compound, space group, system, method, E_vac − EF [eV]
Ti2FeIn(110) slab, P4/mmm, t_film = 4.1 Å, MS-B86bl, 4.2
V2In(110) slab, I4/mmm, t_film = 11.2 Å, optB88-vdW, 4.7
Mg5Pd(101) slab, P4/mmm, t_film = 12.4 Å, r²SCAN+SOC, 3.6
PtNi6, R-3m, "(11-20) surface, 3.8 Å film", DFT (r2SCAN), 4.6
TiHfTaSe6, Cm, "sheet, 1 layer", rVV10, 5.1
Y3CoAl3Sn2(10-10) slab, P-62m, t_film = 6.2 Å, hybrid DFT (HSE06), 3.7
EuAu2Ge2(100) slab, I4/mmm, t_film = 8.8 Å, hybrid DFT (HSE06), 4.3
NbPt3Al2(101) slab, P4/mmm, t_film = 5.5 Å, DFT-PBEsol, 4.6